Computed values

Formula & Space group & Case & Functional & Result \\
\hline
Zr2Ti6Si7Ge & Cm & neutral Zr-on-Ti antisite (site 5 of 5), 32-atom cell & r²SCAN+SOC & mean density of states in a window of roughly ±0.4 eV centred on E$_{F}$ 0.356 states/eV per atom \\
tetragonal Ni$_{2}$B & I4/mcm & - & TPSS & mean density of states in a window of roughly ±0.4 eV centred on E$_{F}$ 0.632 states/eV per atom \\
cubic MnAl$_{12}$ & Im-3 & Ag$_{\mathrm{Mn}}$, 1/4 substitution & DFT-LDA & mean density of states in a window of roughly ±0.4 eV centred on E$_{F}$ 0.334 states/eV per atom \\
A15 Mo3Al & Pm-3n & Bi substituting for Mo, 16.7% Bi & MS2 & mean density of states in a window of roughly ±0.4 eV centred on E$_{F}$ 0.760 states/eV per atom \\
monoclinic Co$_{2}$Ag$_{2}$Cu$_{3}$ & Cm & Pb$_{\mathrm{Ag}}$ (next to 4 Ag, 5 Co and 3 Cu), 1/10 substitution & HSE12s & mean density of states in a window of roughly ±0.4 eV centred on E$_{F}$ 0.238 states/eV per atom \\
β-MoB$_{2}$ & - & Mn$_{\mathrm{Mo}}$, 1/8 substitution & BEEF-vdW & mean density of states in a window of roughly ±0.4 eV centred on E$_{F}$ 0.320 states/eV per atom \\
rock-salt UAs & - & neutral U$_{\mathrm{i}}$, supercell size: 32 atoms & GGA-PBEsol & mean density of states in a window of roughly ±0.4 eV centred on E$_{F}$ 2.712 states/eV per atom; spin polarization around the Fermi energy 57.50 %; total spin magnetic moment of the cell 28.84 μB; largest local spin magnetic moment μ$_{spin}$ 1.866 μB \\
Ti & P6/mmm & - & vdW-DF3-opt2 & mean density of states in a window of roughly ±0.4 eV centred on E$_{F}$ 1.211 states/eV per atom \\